{"formula": "ilmenite-type ZnSnO3", "case": "+1.5% shear strain between [11-20] and [0001]", "xc": "PBEsol", "median energy of the optical transitions [eV]": 7.974, "energy relative to the unstrained cell [meV/atom]": 0.223, "shear stress [GPa]": 0.448}
{"formula": "SrHfSe3", "sg": "Amm2", "xc": "WC", "remark": "doubtful: the gap is so narrow that the bands may be inverted", "hole mass (harmonic mean over directions) [m_e]": 0.616}
{"formula": "Sr2IrPt3In4", "sg": "P-4m2", "case": "at 1.5 GPa", "xc": "r2SCAN+D3(BJ)+SOC", "volume [Å³ per atom]": 22.2}
{"formula": "Sn4S2Se5Te", "sg": "P3m1", "xc": "optPBE-vdW", "density of states within about 0.4 eV of the Fermi level [states/eV per atom]": 0.195}
{"formula": "Mg2Ni3Si", "sg": "R-3m", "xc": "PBEsol", "density of states within about 0.2 eV of the Fermi level [states/eV per atom]": 0.393}
{"formula": "Zr5SnN8", "sg": "F-43m", "xc": "PET-OMAD-S (machine-learned potential)", "formation energy [eV per atom]": -1.38}
{"formula": "Ba2PbUO6", "sg": "Fm-3m", "xc": "r²SCAN", "hole mass (harmonic mean over directions) [m_e]": 1.895}
{"formula": "VPt2S6", "sg": "R-3", "case": "spins alternating (0001) planes", "xc": "HSE06", "remark": "doubtful: the run may have ended in a false, metastable or unconverged electronic or spin state", "calculated band gap [eV]": 0.00}
{"formula": "AgNiF4", "sg": "P2_1/c", "case": "spins parallel", "xc": "PBEsol+U", "magnetic moment [μB per atom]": 0.23}
{"formula": "Rh4As4Te3Se", "sg": "R3", "xc": "HSE06", "volume [Å³ per atom]": 18.9}
{"formula": "CaTiP2O8", "sg": "C2/m", "case": "+2.4% biaxial strain in the (100) plane", "xc": "SevenNet-l3i5 (machine-learned potential)", "volume [Å³ per atom]": 13.2}
{"formula": "C14H10N4O4", "sg": "P-1", "case": "-2.4% uniaxial strain along [100], other dimensions held", "xc": "HSE06+D3(BJ)", "calculated band gap [eV]": 4.21}
{"formula": "FeIr4In3", "sg": "P4/mmm", "case": "-1.2% biaxial strain in the (001) plane", "xc": "PBEsol", "remark": "doubtful", "magnetocrystalline anisotropy (positive for an easy axis) [meV/atom]": 0.465, "magnetocrystalline anisotropy per volume (positive for an easy axis) [MJ/m³]": 4.773}
{"formula": "Sn5GeN8", "sg": "R-3m", "xc": "PET-OMat-S (machine-learned potential)", "volume [Å³ per atom]": 13.1}
{"formula": "Y3SiN", "sg": "Cmcm", "xc": "r²SCAN", "lattice constant a [Å]": 3.718, "lattice constant b [Å]": 12.19, "lattice constant c [Å]": 9.270, "density [g/cm³]": 4.883, "mean distance to the nearest neighbour [Å]": 2.545, "shortest distance from Y to its first shell of neighbours [Å]": 2.425}
{"formula": "Zr3S2Se2Te2", "sg": "P3m1", "xc": "rev-vdW-DF2", "density of states within about 0.2 eV of the Fermi level [states/eV per atom]": 0.255}